Calculated properties

monoclinic Pb₂SiSe₄(1 0 1̄) slab (P2₁/c, no. 14) / r2SCAN+rVV10 / surface formation energy 0.31 J/m²
Au7CdAl2 (I4/mmm), (116) surface / r²SCAN / surface formation energy 0.90 J/m²